Computed values

| crystal | symmetry | case | method | remark | result |
|---|---|---|---|---|---|
| HfAt4 | P-1 | Bi substituting for Hf, 1 in 6 | r2SCAN+D3(BJ) | - | calculated widest band gap in the vicinity of the Fermi level 1.872 eV; calculated E_gap (HOMO-LUMO) 0.000 eV |
| orthorhombic LiFeO3 | Pnna | - | DFT-PBEsol | not the ground state | calculated E_gap 0.00 eV |
| TaNb2Al | P4/mmm | (110) surface, 11.9 Å film | r2SCAN+SOC | - | DOS within ~0.2 eV of EF 0.825 states/eV per atom |
| tetragonal FeSn2 | I4/mcm | substitutional Nb on the Fe site (Nb_{Fe}), on 1 of 8 sublattice sites | r2SCAN+rVV10 | not the ground state | substitutional energy -0.43 eV |
| trigonal Cu2FeAlO4 | P-3m1 | (10-10) facet, film thickness 7.3 Å | DFT-HSE06 | doubtful: this k-mesh is coarse for a metal | CBM depth below vacuum 4.38 eV |
| monoclinic ZrTi2Al5 | C2/m | - | DFT-HSE06 | - | DOS within ~0.4 eV of EF 0.373 states/eV per atom |
| TeSeF | P-1 | sheet, 1 layer | rVV10 | doubtful | work function 5.54 eV |
| tetragonal Sr4Fe3IrSi4 | P-4m2 | - | HSE03 | - | DOS within ~0.4 eV of EF 0.526 states/eV per atom |
| HfTaSe4 | P-3m1 | neutral Ta-on-Hf antisite, 36-atom cell, from the pure elements | r2SCAN+D3(BJ) | - | ΔEf 2.07 eV |
| hexagonal BeLa3CrS7 | P6_3 | neutral S-site vacancy (V_{S}) (site 1 of 3), simulation box of 24 atoms | DFT-r2SCAN | not the ground state | mean outward relaxation of the nearest neighbours around the defect 0.520 Å; max. displacement of host atoms 0.520 Å |
| rhombohedral CoPdGe2Si2 | R3m | - | MACE-MPA-0 (machine-learned potential) | - | bulk modulus B0 129 GPa |
| tetragonal Nb4Mo | I4/m | - | DFT-r2SCAN | - | volume per atom 17.5 Å3/atom |